Computed values

With rev-vdW-DF2//r2SCAN+rVV10, we obtain for PH₃ on the GaN(0001) surface with three Cl atoms per four top-layer Ga (adsorbed without dissociation, 0.95/nm²) (remark: not checked against measurements; the slab has an unscreened polarization field; at best metastable, as a reacted form is lower in r2SCAN+rVV10; a bond of the surface opens) a ΔE_ads (negative means binding) of -0.33 eV.